DFT results

formula	case	method	remark	zinc-67 quadrupolar coupling C_Q [MHz]	EFG tensor asymmetry
amorphous InGaZnO4 cooled from the melt at 270 K/ps	Zn atom (bonded to 4 O and 1 H; to 4 O without the defect; 1.82 Å from the defect) at interstitial H (charge -1; as H on metal; nearest metals Ga at 1.7 Å, Zn at 1.8 Å, Zn at 2.6 Å, In at 3.0 Å and Ga at 3.1 Å)	DFT (r2SCAN)	such values missed their lab check; a learned potential made the glass; usually not the lowest form at this charge	20.2	0.15